{"compound": "YGa₃Cu₄O₈ (yttrium gallium copper oxide)", "space_group": "C2/m", "method": "SevenNet-l3i5 (machine-learned potential)", "arithmetic mean of the Voigt and Reuss shear moduli [GPa]": 45.48, "E_VRH [GPa]": 123.0, "highest Γ-point phonon frequency of the simulation cell [cm-1]": 709.3, "enthalpy of mixing ΔH_mix from the P63/mmc end members YCuO₂ and GaCuO₂ [meV/atom]": 60.83, "Voigt-Reuss-Hill Poisson ratio ν_VRH": 0.352, "longitudinal wave speed cL in a polycrystal [km s⁻¹]": 5.912}